Simulation summary

With PBEsol on HSE06 geometries, we obtain for Si on Hf's site next to a vacancy of O in HfO2 in Pca21 (charge -1, spin 1/2, on the O site with 3 Hf at a mean 2.10 Å, about C1 symmetry, nucleus: O with 1 Si at 1.75 Å and 2 Hf at 2.08 to 2.24 Å, 1.75 Å from the atom with the most spin) (remark: the electron may be partly the host's own) an isotropic ¹⁷O HFCC of -13.7 MHz, an electron–nuclear dipolar coupling constant T for ¹⁷O (A∥ = A_iso + 2T) of -5.00 MHz and a spin density integrated over the atom's Voronoi cell of 0.037 electrons.